Calculated properties

The band of the rock of CH2 bonded to C and N (the lower in wavenumber of 2 such; 2 modes per cell) at the reacting site after the step O-H* + SiMe3(NC4H8) → O-SiMe2(NC4H8)* + CH4 on a-SiO2 (4.1 OH/nm²) (supercell cross-section 1.5 nm²) was studied in r2SCAN+rVV10 (remark: such values missed their lab check in r2SCAN+rVV10; one small patch, and a learned potential made the glass; the product may have lower forms), where its harmonic wavenumber of the band's lowest mode equals 964 cm-1 and its harmonic wavenumber of the band's highest mode equals 973 cm-1.